First-principles data

Within DFT-r2SCAN, YScAl$_6$ (space group P4/mmm) is found to have an E$_{form}$ of -0.45 eV/atom.
Ni7O8 (space group Fm-3m) was studied in r2SCAN+U, where its E$_{form}$ equals -1.17 eV/atom.
C$_2$H$_4$B$_7$N$_7$ (space group Pm) was studied in r2SCAN+rVV10, where its E$_{form}$ equals -1.04 eV/atom.
BaMgSn$_2$O$_6$ (space group C2/m) was studied in DFT-r2SCAN, where its E$_{form}$ equals -2.33 eV/atom.
Within DFT-r2SCAN, La$_2$(SO$_4$)(SeO$_3$)$_2$ (space group C2/c) is found to have an E$_{form}$ of -2.17 eV/atom.
Within r2SCAN+rVV10, PbPo (space group Fm-3m) is found to have an E$_{form}$ of -0.33 eV/atom.
Within DFT-r2SCAN, Pd2GeAs (space group Pmn21) is found to have an E$_{form}$ of -0.35 eV/atom.
Within r2SCAN+U, CrTiVO$_6$ (space group P4$_2$nm) is found to have an E$_{form}$ of -2.63 eV/atom.
Within DFT-r2SCAN, YFeB$_2$ (space group Pnma) is found to have an E$_{form}$ of -0.42 eV/atom.
ZnTa$_2$O$_6$ (space group P$\bar{3}$) was studied in DFT-HSE06, where its E$_{form}$ equals -2.56 eV/atom.
Within HSEsol, ZnGe$_4$Te$_5$ (space group P3m1) is found to have an E$_{form}$ of -0.14 eV/atom.
Within r2SCAN+U, ThTiO$_4$ (space group I4$_1$/amd) is found to have an E$_{form}$ of -3.75 eV/atom.
Bi10Ti12O39 (space group P3) was studied in r2SCANh, where its E$_{form}$ equals -2.45 eV/atom.
Within SCAN, KBa$_2$CrMo$_2$O$_9$ (space group P$\bar{3}$m1) is found to have an E$_{form}$ of -2.60 eV/atom.
Within DFT-r2SCAN, CsNi$_2$Te$_2$ (space group I4/mmm) is found to have an E$_{form}$ of -0.46 eV/atom.
Within r2SCAN+rVV10, Ag2Hg (space group Immm) is found to have an E$_{form}$ of 0.01 eV/atom.
Within r2SCAN+rVV10, ZnCoS$_2$ (space group R3m) is found to have an E$_{form}$ of -0.71 eV/atom.
Within DFT-r2SCAN, NaAgAs$_2$ (space group Pna2$_1$) is found to have an E$_{form}$ of -0.21 eV/atom.
Within DFT-r2SCAN, CdPd$_{15}$Pt$_{18}$Se$_{30}$ (space group P$\bar{4}$3m) is found to have an E$_{form}$ of -0.32 eV/atom.
Within r2SCAN+rVV10, LiNiGa2 (space group P4/mmm) is found to have an E$_{form}$ of -0.33 eV/atom.
Cu$_4$ZnGa$_4$Al$_3$ (space group P$\bar{4}$3m) was studied in DFT-r2SCAN, where its E$_{form}$ equals -0.14 eV/atom.
KNaGdScS4 (space group P21/m) was studied in DFT-r2SCAN, where its E$_{form}$ equals -2.06 eV/atom.
BiIr2SbS2 (space group P21) was studied in DFT-r2SCAN, where its E$_{form}$ equals -0.46 eV/atom.
Within DFT-r2SCAN, Mg2Ti8N11 (space group P-1) is found to have an E$_{form}$ of -1.71 eV/atom.